First-principles data

crystal & symmetry & case & method & result \\
\hline
AgPtF6 (silver platinum fluoride) & P-1 & (01-1) slab, terminated by F over F and 2 F & r²SCAN & displacement of surface fluorine atoms away from the middle of the slab -0.05 Å \\
Cs2WO4 & Pnma & (001) surface, ending in O over CsWO & r²SCAN & displacement of surface oxygen atoms away from the middle of the slab -0.79 Å \\
Ba4HfO6 & R-3c & (11-20) surface, ending in 2 Ba over 2 O & r²SCAN & displacement of surface barium atoms away from the middle of the slab -0.20 Å \\
Rb2MoS4 (rubidium tetrathiomolybdate) & Pnma & (100) slab, terminated by S over Rb & r2SCAN+rVV10 & displacement of surface sulfur atoms away from the middle of the slab -0.08 Å \\
intermetallic Ni3Sn (010) surface & Pmmn & terminated by a half-occupied layer of NiSn over 2 Ni & r²SCAN & displacement of surface nickel atoms away from the middle of the slab -0.23 Å; displacement of surface tin atoms away from the middle of the slab -0.03 Å \\
Gd2OSe2 & Pnma & (101) surface, ending in Se (out of GdSe2) over GdSe (out of GdSe2) and GdSe & r²SCAN & displacement of surface selenium atoms away from the middle of the slab -0.16 Å \\
C11b FeAl2 (001) surface & - & terminated by Al over Fe & r²SCAN & displacement of surface aluminum atoms away from the middle of the slab 0.04 Å \\
chalcopyrite zinc silicon arsenide (101) surface & - & terminated by a half-occupied layer of As over Zn & r²SCAN & displacement of surface arsenic atoms away from the middle of the slab -0.21 Å \\
Mg2Ge3O8 (110) surface & C2/m & terminated by O over O and Mg & r²SCAN & displacement of surface oxygen atoms away from the middle of the slab 0.07 Å \\
CaZn2N2 & P-3m1 & (0001) surface, ending in Zn over N & r²SCAN & displacement of surface zinc atoms away from the middle of the slab -0.06 Å \\
La6SnO12 (lanthanum tin oxide) & P-1 & (20-1) slab, terminated by O over 3 O & r²SCAN & displacement of surface oxygen atoms away from the middle of the slab -0.17 Å \\
CuCo2S4 & Fd-3m & (100) surface, ending in half a plane of Cu over 2 S & r²SCAN & displacement of surface copper atoms away from the middle of the slab -0.58 Å \\
SrRu2As2 (strontium ruthenium arsenide) & I4/mmm & (103) slab, terminated by Ru over As & r²SCAN & displacement of surface ruthenium atoms away from the middle of the slab -0.26 Å \\
Cs3TiCl6 (cesium hexachlorotitanate(III)) & C2/c & (100) slab, terminated by a half-occupied layer of TiCl2 over Cl & r2SCAN+U+rVV10 & displacement of surface chlorine atoms away from the middle of the slab 0.31 Å; displacement of surface titanium atoms away from the middle of the slab -0.61 Å \\
Y2MnS4 (yttrium manganese sulfide) & Cmc2_1 & (100) slab, terminated by Y2MnS4 over Y2MnS4 & r²SCAN & displacement of surface yttrium atoms away from the middle of the slab -0.19 Å; displacement of surface manganese atoms away from the middle of the slab -0.42 Å \\
TiCr2AlC2 & P63/mmc & (10-10) surface, ending in 0.5 Al (out of TiAl) over Cr (out of CrC), C (out of CrC), TiAl0.5 (out of TiAl) and CrC & r²SCAN & displacement of surface aluminum atoms away from the middle of the slab -0.29 Å \\